Simulation summary

rhombohedral In1 O4 Sc1 Zn1 (R3m) (-1% equibiaxial strain in (0001)) was studied in DFT (PBEsol), where its m_h* (harmonic average over directions) equals 1.700 m0, its elastic strain energy equals 2.991 meV/atom and its mean in-plane stress σ_∥ (positive = tensile) equals -3.399 GPa.
Within MS0, hexagonal Cr2 N1 Zn1 (P63/mmc) is found to have a cell volume per atom of 10.3 A^3/atom.
Within BEEF-vdW, SnCd4Se4Te (R3m) (+2.4% biaxial strain in the (0001) plane) is found to have a calculated bandgap energy of 0.00 eV.
Within TM, tetragonal Ca2 Co1 N1 Pt1 (P4/mmm) is found to have a ΔH_f of -0.57 eV per atom.
monoclinic Li1 Nb1 O6 Sc2 (P21/c) was studied in SevenNet-0 (machine-learned potential), where its lowest zone-centre optic mode frequency (negative when imaginary) equals -55.09 cm⁻¹.
Within r2SCAN+rVV10, trigonal Ga1 In3 N3 Sb1 (P3m1) (at the lattice parameters of In3AlN3Sb) is found to have a calculated bandgap energy of 0.00 eV.
orthorhombic Ag1 Fe1 Se4 Sn1 (Imma) (+2% equibiaxial strain in (001)) was studied in DFT (PBEsol), where its longest Ag bond length in the first coordination shell equals 2.605 Å and its strain perpendicular to the (001) plane equals -2.459 %.
Within r2SCAN meta-GGA, tetragonal O3 P1 Sr1 (I4/mmm) is found to have a ΔH_f of -2.21 eV per atom.